Calculated properties

Calculations on the point defect Ca_Zr in ordered Hf0.5Zr0.5O2 (P-1) (ordered phase of the alloy) with r²SCAN yield a unpaired electrons (charge 0) of 0.0, a unpaired electrons (charge -1) of 1 and a unpaired electrons (charge -2) of 0.0. With ωB97X-D3(BJ), we obtain for the transition state of the gas-phase ligand exchange Ti(CH3)2Cp2 + AlCl3 → Ti(CH3)Cp2Cl + Al(CH3)Cl2 (singlet path) a magnitude of the imaginary frequency of 65 cm-1 and a total Hirshfeld charge on the first reactant's atoms of 0.38 e. With RPBE//rev-vdW-DF2, we obtain for the reaction SiHBr2* → SiBr2* + H* on Mo/Si-terminated tetragonal MoSi2(110) (remark: not checked against measurements) a reaction energy (each species adsorbed separately) of 0.00 eV. Calculations on an O atom (bonded to 3 Ga; 2.83 Å from the defect) at an O vacancy holding one H (charge -1; as H on metal; the missing O was bonded to 3 Ga; nearest metals Ga at 1.4 Å, Ga at 1.7 Å, Ga at 2.1 Å, Ga at 3.1 Å and Ga at 3.5 Å) in a-Ga2O3 with r²SCAN (remark: not checked against measurements; a learned potential made the glass; metals trap two of the electrons; without the cell's charged background, about 0.2 eV higher per unit of positive charge; with the core hole its sign may differ) yield an initial-state O 1s binding-energy shift (relative to its element's mean in the defect-free film) of -0.09 eV and an initial-state O 1s binding-energy shift (relative to the same atom without the defect) of -0.47 eV. Calculations on interstitial O near the interface of amorphous HfO2 on amorphous In2O3 (3.4 Å into the amorphous HfO2 from interface 2, bonded to 3 Hf + 1 O at charge 0, bonded to 3 Hf at charge -2) with HISS (remark: one site in one model; one charge is only metastable; the same calculation in HSE06 missed its lab check) yield a transition level above valence band of amorphous In2O3 (0/-1) of 3.18 eV. Calculations on the aqueous speciation reaction [Ru(OH)4(H2O)2] + C2H4O2 = [Ru(C2H3O2)(OH)3(H2O)2] + H2O (ligand, in any protonation state: acetate) with PBE0-D3(BJ)/SMD//B3LYP-D4 with 12 explicit outer waters (remark: not checked against measurements, and ωB97M-V/SMD's mean absolute error on binding constants is 2.5 log units) yield a log10 of the equilibrium constant at 25 °C of 2.1. Calculations on an isolated Sb adatom on the bare TiC(100) surface (unreacted with the surface) with r2SCAN+rVV10 (remark: this method missed its lab check) yield a binding energy against the free atom (positive if bound) of 2.71 eV. Calculations on an O atom (bonded to 1 In and 2 Ga; 2.73 Å from the defect) at an O vacancy holding one H (charge +1; as H on metal; the missing O was bonded to 2 In and 1 Ga; nearest metals Ga at 1.7 Å, In at 2.1 Å, In at 2.3 Å, Ga at 3.4 Å and Ga at 3.5 Å) in a-In-Ga-O (cation ratio In:Ga = 1:2) with LAK on r2SCAN geometries (remark: such values missed their lab check; a learned potential made the glass) yield a quadrupole coupling C_Q of ¹⁷O of 5.95 MHz. Calculations on the elementary step CH3CH2OH* → CH3CHOH* + H* on N(CH3)2-covered Mo(110) with 4.5 preadsorbed N(CH3)2 per nm² (cell cross-section 1.12 nm^2) with RPBE//rev-vdW-DF2 (remark: not checked against measurements; the layer rearranges into a higher form than its reference, and a lower one may exist) yield a reaction energy (each species adsorbed separately) of 0.65 eV. Calculations on one NO molecule in amorphous SiBCN containing 8 atomic percent hydrogen (modeled as Si28B24N54C8H10) (at one cell's bottleneck, in a ring of 8 Si, 3 B and 11 N atoms, centred 1.95 Å from the nearest atom of the undisturbed glass, closest contact O to H 2.00 Å) with r2SCAN+rVV10 (remark: the glass is a bond-switching model; the search can miss sites where the gas takes an electron or reacts; for the intact gas, which may also react with the glass) yield a length of the hop over the barrier of 6.1 Å, a largest net move of an atom of the glass in the hop over the barrier of 0.1 Å, a barrier of that single hop from its shallower side (at coarser settings) of 1.08 eV and a barrier of that single hop from its deeper side (at coarser settings) of 1.19 eV. Calculations on an In atom (neighbours O at 2.05, 2.06, 2.15, 2.18 and 2.28 Å; nearest metal Ga at 2.86 Å; 2.43 Å from the defect) at an O vacancy (charge +2; the missing O was bonded to 4 In; nearest metals In at 2.3 Å, In at 2.4 Å, In at 2.6 Å, In at 2.7 Å and Ga at 3.3 Å) in a-InGaZnO (In:Ga:Zn = 3:2:1) with LAK on r2SCAN geometries (remark: such values missed their lab check, which had only other elements; a learned potential made the glass; the structure isn't a minimum in HSE06) yield a quadrupole coupling C_Q of ¹¹⁵In of 260 MHz and a field-gradient asymmetry η of 0.74. Calculations on the homogeneous gas reaction in which InHCl2 and SiH4 swap ligands to yield InH2Cl and SiH3Cl with r2SCAN-D4//ωB97X-D3(BJ) (remark: not checked against measurements) yield an activation enthalpy at 298 K (from separated reactants, singlet path) of 67.8 kJ/mol.